r2SCAN+U run on Ba3NiRu2O9 (P63/mmc) finished: vibrational free energy (50 K) = 56 meV/atom, vibrational free energy (100 K) = 54 meV/atom, vibrational free energy (200 K) = 42 meV/atom, vibrational free energy (298 K) = 22 meV/atom, vibrational free energy (600 K) = -78 meV/atom, vibrational free energy (1000 K) = -267 meV/atom